According to r2SCAN, L12 TiPd3 in Pm-3m (+2.4% biaxial strain in the (111) plane) has a strain energy of 19.05 meV per atom and an average in-plane stress (σxx + σyy)/2 (tensile > 0) of 8.100 GPa.

At the PBEsol level, LiBa₄Bi₃O₁₂ in Im3̄m, No. 229 (ε = +2% along [111], all other strain components zero) shows a strain energy of 2.912 meV per atom and a σ_uniaxial (tensile > 0) of 3.159 GPa.

At the vdW-DF-cx level, trigonal K₂GeF₆ (biaxially strained by +1.2% in the (0001) plane) shows a strain energy of 0.998 meV per atom and an average in-plane stress (σxx + σyy)/2 (tensile > 0) of 0.820 GPa.

At the r2SCAN level, CuIn₂Bi in R3m, No. 160 (biaxially strained by +2.4% in the (0001) plane) (remark: doubtful) shows a strain energy of 6.669 meV per atom.

At the r2SCAN level, CSi₅ in R32, No. 155 (biaxially strained by -0.5% in the (0001) plane) shows a strain energy of 0.830 meV per atom and an average in-plane stress (σxx + σyy)/2 (tensile > 0) of -1.593 GPa.

According to PET-OMAD-S (machine-learned potential), Pb4SSe2Te in C2/m (+1.5% biaxial strain in the (001) plane) has a strain energy of 3.080 meV per atom and an average in-plane stress (σxx + σyy)/2 (tensile > 0) of 1.054 GPa.

At the r2SCAN level, AgCu2S2O10 in C2/m (-2% uniaxial strain along [010]) shows a strain energy of 1.318 meV per atom and a σ_uniaxial (tensile > 0) of -1.362 GPa.

At the PET-MAD-S 1.6 (machine-learned potential) level, NaNbWO6 in P-421m (+1% biaxial strain in the (001) plane, other dimensions held) shows a strain energy of 2.370 meV per atom and an average in-plane stress (σxx + σyy)/2 (tensile > 0) of 2.988 GPa.